1. Ag4PtAu in P-3m1, #164, 4 + 4 superlattice: PET-MAD-S 1.6 (machine-learned potential) ΔH_f -0.03 eV per atom
2. ordered LiLuPdSi0.5Ge0.5 in P3m1, #156, 3 + 3 superlattice: HSE ΔH_f -0.82 eV per atom